* Hf2 O8 Ta1 Ti1 (P2/m, monoclinic): LAK (remark: doubtful: it includes the strain energy of another functional's geometry) heat of formation -3.5 eV atom⁻¹